First-principles data

r2SCAN+SOC predicts that a neutral N interstitial defect in cubic AgIn2 in No. 225 (24-atom simulation cell) has a N(E) within ~0.4 eV of EF of 0.357 states/eV per atom.
vdW-DF2 gives TiAu2 in I4/mmm a N(E) within ~0.4 eV of EF of 0.696 states/eV per atom, a near-EF spin polarization of 26.44 % and a maximum site-projected spin moment of 0.323 Bohr magnetons.
r²SCAN predicts that orthorhombic BaCuPd2O4 in No. 40 has a ΔHf of -1.2 eV/atom.
r²SCAN gives a neutral Se vacancy (next to 3 Ba, 1 Pb and 2 Sr) in Ba2SrPbSe4 in P2/m (32-atom cell, from the pure elements) an E_f of 4.5 eV.
PET-MAD-S 1.6 (machine-learned potential) gives trigonal CdSb2 in No. 164 a polycrystalline shear modulus in the Voigt-Reuss-Hill approximation of 19.36 GPa, a polycrystalline Young's modulus (Hill) of 50.43 GPa, a stiffness matrix element C11 of 75.03 GPa, a stiffness matrix element C12 of 24.60 GPa, a stiffness matrix element C13 of 32.71 GPa and a stiffness matrix element C33 of 54.08 GPa.
HSEsol predicts that tetragonal ordered Ba0.5Sr0.5FeO3 in No. 123 has a maximum site-projected spin moment of 3.703 Bohr magnetons.
r2SCAN+D3(BJ)-ATM gives Cd substituting for Mg in SrMgTiPt2 in I-4m2 (1 in 5) a substitution energy of 0.7 eV.
PET-OMAD-S (machine-learned potential) predicts that a neutral Ti vacancy (site 8 of 8) in Ti2PtNiGe2 in Pm (48-atom cell, from the pure elements) has an E_f of 3.8 eV.
LDA predicts that a neutral Sn monovacancy in cubic Sc6Sn2O in No. 225 (36-atom supercell, elemental reference states) (remark: doubtful: it includes the strain energy of another functional's geometry) has an E_f of 4.0 eV.
PBEsol gives a neutral Ir-on-Co antisite (site 3 of 5) in IrCo14Pt in P4/mmm (32-atom cell, from the pure elements) an E_f of 0.4 eV.
r2SCAN+SOC predicts that the (101) tetragonal Ca2ScPd3 surface in No. 123 (9.6 Å slab) has a surface energy per unit area of 1.3 J/m2.
r2SCAN+rVV10 predicts that triclinic TiTa2Si4Ge2 in No. 1 has a N(E) within ~0.4 eV of EF of 0.261 states/eV per atom.
HSE06 gives the (110) cubic BaCaZnIn surface in No. 216 (8.3 Å slab) (remark: doubtful: it includes the strain energy of another functional's geometry) a surface energy per unit area of 0.5 J/m2.
PET-OMat-S (machine-learned potential) predicts that the (010) surface of YHfNi2Al4 in Amm2 (6.1 Å film) has a surface energy per unit area of 1.6 J/m2.
r²SCAN gives an Ag dopant on a Zn site (6-fold site) in rhombohedral Ca3PtZn8 in No. 166 (1 out of 32) a N(E) within ~0.4 eV of EF of 0.410 states/eV per atom.
PET-OMat-S (machine-learned potential) predicts that tetragonal NbPd2Al3 in No. 123 has an incompressibility of 146 GPa.
r²SCAN predicts that a Mn dopant on a Ru site in tetragonal Ti3Ru2Fe in No. 123 (25% Mn doping) has a unit-cell edge length a of 3.015 Å, a cell parameter along the c axis of 9.037 Å, an avg. dopant–NN distance (8 neighbors) of 2.604 Å and a ΔV/V (per-atom volumes) of -1.721 %.
BEEF-vdW gives the (010) monoclinic Ni3Sb2As2 surface in No. 14 (15.9 Å slab) a N(E) within ~0.2 eV of EF of 0.557 states/eV per atom.
HSE06 gives the (100) tetragonal K3OBr surface in No. 127 (14.5 Å slab) an electron affinity (EA) of 0.7 eV.
r²SCAN predicts that the (010) monoclinic Ba2GeBi2 surface in No. 12 (6.9 Å slab) has an ionization energy of 3.1 eV.
MACE-MPA-0 (machine-learned potential) predicts that orthorhombic LaCoGe2Si in No. 42 has an incompressibility of 108 GPa.
LDA predicts that a sheet of orthorhombic PdF4 in No. 64 (thickness of 3 layers) has a WF of 9.4 eV.
TM predicts that the (100) monoclinic Mg8In3 surface in No. 12 (4.8 Å slab) (remark: doubtful: it includes the strain energy of another functional's geometry) has a surface energy per unit area of 0.9 J/m2.
HSE03+SOC gives an Al dopant on a Si site (next to 9 Si, 4 Ti and 1 W) in orthorhombic Ti3WSi8 in No. 21 (1 out of 16) a N(E) within ~0.4 eV of EF of 0.255 states/eV per atom.